CeCoGe in No. 129
functional: PBEsol+SOC
magnetic moment per atom: 0.40 μB per atom

Sc3Mn2PdGe3 in No. 38, (010) face, 22.5-Å-thick slab
functional: PBEsol
remark: not the ground state
magnetic moment per atom: 0.56 μB per atom